Crystal & Space group & Method & Remark & Energy relative to the composition-weighted average of NaLi$_{2}$Se$_{9}$ and NaLi$_{2}$S$_{9}$ in their Imm2 forms [meV/atom] \\
\hline
Li$_{2}$NaSe$_{8}$S & No. 44 & MS1 & doubtful: it includes the strain energy of another functional's geometry & 16.14 \\